[r2SCAN] beta-Ga2O3 (space group C2/m), N on O's site next to Ti on Ga's site, in its lowest form at each charge (remark: the pair may not be bound; not checked against measurements): ε(2+/+) − E_v = 0.32 eV, pressure coefficient of ε(+2/+1) − E_V = -11 meV/GPa, pressure derivative of the (+2/+1) level depth below the conduction-band minimum = 56 meV/GPa
[ωB97M-V/SMD//B3LYP-D4 with no outer waters] aqueous conversion of [Sn(C2H3O2)(OH)3(H2O)2] (distorted octahedral, singlet, ligand bound by 1 carboxyl O) to [Sn(C2H3O2)(OH)3(H2O)] (octahedral, singlet, ligand bound by 2 carboxyl O), balanced by liquid water; ligand, in any protonation state: acetate (remark: not checked against measurements): Gibbs energy change under standard-state conditions at 25 °C = -12.5 kJ/mol
[r2SCAN+rVV10] TiO2 (anatase, 16 f.u.) with Ti partially replaced by 1 Ga and 1 P, lowest-energy configuration found, zero stress, space group P1 (remark: not checked against measurements): maximum O displacement from the ideal position = 0.61 angstrom
[r2SCAN] Σ37 (610)[001] symmetric tilt grain boundary in bcc W: closest W-W approach = 2.56 angstrom
[RPBE//rev-vdW-DF2] the reaction BCl* + H* → HCl* + B* on Mo(110) (remark: not checked against measurements): reaction energy with each species adsorbed separately = 1.83 eV
[r2SCAN+rVV10] bare monoclinic HfO2(001), etch step *HfCl + HCl(g) → *HfCl-Cl + H (on 1 O) (HCl splitting its H-Cl bond; once the site has reacted with 1 HCl), 1.06 nm² cell (remark: not checked against measurements; the surface is metastable, as it has a lower form): ΔE_ads before reaction (negative if bound) = -0.30 eV, E(product) − E(separated reactants) = -1.12 eV
[optB88-vdW//rev-vdW-DF2] CH2N adsorbed on Al-terminated θ-CuAl2(001) (remark: the same calculation in rev-vdW-DF2 missed its lab check): formation energy E_f with respect to gaseous CH4, NH3 and H2 = 0.35 eV
[r2SCAN] Si (space group Fd-3m), (311) surface, 18.0 Å slab, with a stepped cut in a cell of 7.69 × 13.33 Å at 73°, on one of the slab's two faces, for the Si atom 0.17 Å below the outermost atom: Bader effective charge Q = 0.27 e, nearest-neighbour Si-Si distance = 2.274 angstrom
[rev-vdW-DF2] solid Hf(acac)3(OiPr), molecular crystal, space group Pna21, 4 formula units per primitive cell, hypothetical packing copied from the Zr analogue: ρ = 1.779 g/cc, smallest of the lattice parameters a, b and c = 8.142 angstrom, median of the three unit-cell edge lengths = 8.347 angstrom, largest of the lattice parameters a, b and c = 29.388 angstrom
[B2GP-PLYP-D3(BJ)//ωB97X-D3(BJ)] gaseous Ir(acac)(C2H4), name: (acetylacetonato)(ethylene)iridium (remark: not checked against measurements): IP_vert = 7.05 eV, adiabatic IE = 6.96 eV, vertical electron affinity = 0.64 eV, electron affinity (adiabatic) = 1.17 eV, anion vertical detachment energy = 1.92 eV
[RPBE//rev-vdW-DF2] CHCHCHCO/Cu(111) (remark: the same calculation in rev-vdW-DF2 missed its lab check): formation energy E_f with respect to gaseous CH4, H2O and H2 = 7.91 eV
[scalar-relativistic MP2] single gas-phase pair of neutral Ca and Sb atoms, zero of energy at infinitely separated atoms, lowest electronic state obtained (remark: not checked against measurements): pair potential V(r) at r = 0.25 Å = 10510.2 eV, pair potential V(r) at r = 0.3 Å = 6891.7 eV, pair potential V(r) at r = 0.35 Å = 4648.0 eV, pair potential V(r) at r = 0.4 Å = 3266.7 eV, pair potential V(r) at r = 0.45 Å = 2376.0 eV, pair potential V(r) at r = 0.5 Å = 1780.5 eV
[HSE06] 4H-SiC, hydrogen interstitial next to an aluminum-for-silicon substitution, 4H polytype, charge -1, spin 1/2, on the quasi-cubic site of Si, about Cs symmetry, nucleus: C with 4 Si at 1.88 to 1.91 Å, 2.3 Å from the atom with the most spin (remark: this charge is never the stable one): ¹³C isotropic hyperfine parameter a_iso = 17.5 MHz, anisotropic ¹³C HFC A_aniso (A∥ = A_iso + 2A_aniso) = 3.84 MHz, spin-up minus spin-down electron count in the atom's Voronoi cell = 0.034 electrons, s-orbital spin population in the atom's PAW sphere = 0.003 electrons, spin-up minus spin-down p occupation in the atom's PAW sphere = 0.017 electrons
[ωB97X-D3(BJ)] gaseous PbF2, name: lead difluoride: harmonic frequency ω_1 (of 3 modes, lowest first) = 165 cm⁻¹, harmonic frequency ω_2 (of 3 modes, lowest first) = 530 cm⁻¹, harmonic frequency ω_3 (of 3 modes, lowest first) = 553 cm⁻¹
[ωB97M-V//ωB97X-D3(BJ)] gaseous ScCl2(PH3), name: dichloro(phosphine)scandium (remark: not checked against measurements): adiabatic IE = 6.39 eV
[r2SCAN+rVV10//rev-vdW-DF2] the reaction Ru(acac)2(CO)2(g) + 2 BH3(g) → Ru(s) + 2 BH2OC(CH3)(CHC(CH3)(O))(g) + 1/4 Hacac(g) + 3/4 CO2(g), Hacac: acetylacetone (enol), acac: acetylacetonate (remark: this method missed its lab check, putting depositions too far uphill): reaction energy (electronic) = -4.44 eV, thermodynamic driving force as ΔG of reaction at 200 °C, each gas at 1 bar = -4.11 eV, thermodynamic driving force as ΔG of reaction at 300 °C, each gas at 1 bar = -4.08 eV, thermodynamic driving force as ΔG of reaction at 400 °C, each gas at 1 bar = -4.06 eV
[DD-PBE0 on HSE06 geometries] low quartz (SiO2), hydrogen interstitial next to a zirconium-for-silicon substitution, charge 0, spin 1/2, about C1 symmetry, nucleus: Zr with 4 O at 1.93 to 2.19 Å, part of the defect and with the most spin (remark: not checked against measurements; this charge is never the stable one; the sign means little, as η is near 1): ⁹¹Zr nuclear quadrupole coupling constant (NQCC) = 48.2 MHz
[HSE06-D3(BJ)//r2SCAN+rVV10] fluorinated (0001)-oriented alpha-phase Al2O3, fluorine areal density 10.2×10¹⁴ cm⁻², reaction Al* + 3 F* + 2 CO(g) → Al vacancy + AlF3(CO)2(g) at a top Al atom (originally bonded to 3 F and 3 O), restructured surface, 1.37 nm² supercell (remark: not checked against measurements; the starting site has a lower form; the surface has many rebuilt forms, and lower ones may exist): net reaction energy per atom removed = 3.47 eV
[r2SCAN] a Si dangling bond (backed by one Ge, one O and one Si) with added OH near the interface of HfO2/SiO2 on Si0.75Ge0.25(001) strained to Si, 0.6 Å into the Si0.75Ge0.25 from interface 1, the upper (001) face of Si0.75Ge0.25 against SiO2 (remark: one site in one model; the site was built around H, so may be tight; a lower structure may be missing; not checked against measurements): BE relative to a free OH radical (positive = bound), charge state 0 initial and final = 4.94 eV, binding energy (positive if bound) relative to a free OH radical (Fermi level at the VBM of Si0.75Ge0.25) = 4.94 eV, binding energy (positive if bound) relative to a free OH radical (Fermi level at mid-gap of Si0.75Ge0.25) = 4.94 eV, binding energy (positive if bound) relative to a free OH radical (Fermi level at the CBM of Si0.75Ge0.25) = 4.94 eV
[PBEsol] ordered Hf0.5Zr0.5O2 (space group Pc, #7), interstitial iron diffusion, an ordered alloy, path: the lowest for long-range travel along one line, charge +3 (remark: a change of spin could lower the barrier; a rival form or path lies close; the supercell may bias an open shell's anisotropy; not checked against measurements): dE_m/dε for in-plane biaxial strain, (001) plane (ε > 0 in tension) = 53 meV/%, dE_m/dε (uniaxial stress ∥ [100], tensile ε > 0) = 40 meV/%
[rev-vdW-DF2] Al(CH3)/Rh(211), slab area 1.07 × 10⁻¹⁴ cm² per cell (remark: not checked against measurements): average formation energy per adsorbate at a coverage of 10.3 nm⁻², relative to bulk Al and gas-phase CH4 and H2 = -1.31 eV, average formation energy per adsorbate at a coverage of 11.2 nm⁻², relative to bulk Al and gas-phase CH4 and H2 = -1.13 eV
[r2SCAN+rVV10//rev-vdW-DF2] elementary step Ni(CH2CHCH2)(CH2CHCH)* + * → Ni(CH2CHCH2)* + CH2CHCH* on Ni(111) (remark: this method puts whole depositions too far uphill): reaction energy with each species adsorbed separately = 0.43 eV
[transition-state theory on rev-vdW-DF2//r2SCAN+rVV10] bare TiN(100), tricarbonyl(trimethylenemethane)ruthenium adsorbed on a full inhibitor layer of aniline (bound by aniline → C6H6N* + ½ H2; 4.5 per nm²), less one molecule per cell,, 1.78 nm² cell, gas at 10 Pa (remark: not checked against measurements; with estimated vibrations): log10 θ_eq of the intact molecule at 250 °C, neglecting reactions = -13.6
[r2SCAN+rVV10] w-Al0.67Sc0.33N:Y with Y at 2.08% of cation sites, relaxed lattice parameters and positions (zero stress), one Al31Sc16YN48 SQS, no configurational averaging: (Z*_11 + Z*_22)/2 of N, mean, with axis 3 along c = -2.77 e, mean Z*_zz of N (z ∥ c) = -2.94 e
[ωB97M-V//ωB97X-D3(BJ)] gas-phase dissociative electron attachment e⁻ + SiH(NMe2)2 → SiH(NMe2) + NMe2⁻ (remark: not checked against measurements): thermodynamic energy threshold E_thr at 0 K = 1.60 eV
[rev-vdW-DF2//r2SCAN+rVV10] hydroxylated wurtzite ZnO(0001) with 5.6 bridging OH/nm², reaction O-H* + GaEt3 → O-GaEt2* + C2H6 (first ligand exchange), slab model with a 1.08 nm² lateral cell (remark: r2SCAN+rVV10 missed its lab check on barriers; the polar slab has an unscreened field): ΔE‡ (from an intermediate) = 0.96 eV, relative energy of the transition state (zero = separated reactants) = -0.81 eV, activation energy of the reverse reaction starting from the adsorbed products = 1.44 eV
[rev-vdW-DF2] scission of surface-bound Ni(CH3)Cl into surface-bound NiCl and CH3 on the Al/Ni termination of NiAl(110) (remark: this method puts whole depositions too far uphill): reaction energy with each species adsorbed separately = 0.35 eV
[PBEsol] (Ca, Zr)-codoped w-AlN with Ca on 8.33% and Zr on 8.33% of cation sites, film orientation (0001), +1% biaxial strain, Al40Ca4Zr4N48 simulation cell, one quasi-random structure (remark: not checked against measurements): longitudinal sound velocity v_33^D = 9.01 km s⁻¹
[r2SCAN ΔSCF on r2SCAN+rVV10 geometries] clean RuAl(110) slab, surface Ru atom (bonded to 6 Al and 4 Ru, and to O of the adsorbate; 0.1 Å above the adsorbate-free surface's top heavy atom) beside intact adsorbed H2O2, areal coverage of 1.00 per square nanometer (remark: its lab check passed, but had no case like this; at best metastable, as a reacted form is lower): Ru 3d5/2 chemical shift referenced to the substrate's own Ru 3d5/2 line = 0.17 eV, Ru 3d5/2 XPS shift due to initial-state effects, measured from the substrate's own peak = 0.32 eV, ΔBE_final(Ru 3d5/2) vs. substrate peak = -0.15 eV
[transition-state theory on HSE06-D3(BJ)//r2SCAN+rVV10] otherwise bare Si(001)-(2×1), reaction SiH2* → SiH* + H* (decomposition of an adsorbed fragment; the group's H moves to a surface Si atom that is two bonds from its site) bridging the two atoms of one dimer (Ge and Ge), slab model with a 2.36 nm² lateral cell (remark: r2SCAN+rVV10 missed its lab check on barriers; the path was followed in a higher electronic state): log10(k/s⁻¹) at 400 °C = 5.1, log10(k/s⁻¹) at 600 °C = 6.9, log10(k/s⁻¹) at 800 °C = 8.0, log10(k/s⁻¹) at 1000 °C = 8.8
[HSE06 on r2SCAN geometries] amorphous InGaZnO4 of low density (5.53 g/cm³), O atom (bonded to 2 In and 3 Zn; 3.65 Å from the defect) at interstitial H (charge -1; as H on metal; nearest metals In at 1.8 Å, In at 2.0 Å, In at 3.3 Å, Zn at 3.4 Å and Ga at 3.4 Å) (remark: such values missed their lab check; a learned potential made the glass; usually not the lowest form at this charge): ¹⁷O quadrupolar coupling constant C_Q = -1.63 MHz
[r2SCAN+rVV10] AlN (wurtzite), Sc content 16.7% of all cation sites, Sc in alternate (0001) layers only, Al40Sc8N48 supercell, zero stress: longitudinal sound velocity v_33^D = 10.03 km s⁻¹